Computed values

At the DFT (r2SCAN) level, As4Ni3RhSr2 (space group P-4m2) shows a net spin moment of 0.00 μB per atom.
According to r²SCAN+U, NiMnCr2O6 (space group R3) has a net spin moment of 0.70 μB per atom.